First-principles data

Calculations on OH⁻-induced Si–C bond scission in SiF$_3$–CH$_3$ (low-k OSG cluster model) in aqueous solution (6 additional explicit water molecules, 1 M etchant, associative pathway, not the lowest path found) with r2SCAN-D4/SMD//B3LYP-D4 (remark: this method missed its lab check) yield a Gibbs energy barrier at 25 °C (largest rise from the reactants or any minimum reached first) of 130.6 kJ/mol.
Calculations on the aqueous cleavage of the Si-N bond of Si(NH2)2F-NHSiH3 (a cluster model of silicon nitride) by H3PO4 (1 further explicit water, etchant at 1 mol/L, an alternative to the lowest path found, associative path) with ωB97M-V/C-PCM//B3LYP-D4 (remark: this method missed its lab check; ωB97M-V's Si-N barriers are far below those from measured etch rates) yield a Gibbs energy barrier at 25 °C (largest rise from the reactants or any minimum reached first) of 45.6 kJ/mol.